Crystal; Space group; Theory; Density [g cm⁻³]; Formation energy with respect to competing phases [meV atom⁻¹]; Atomisation energy per atom [eV atom⁻¹]
PbSi7N10; Pc, #7; r²SCAN; 4.21; 67; 5.73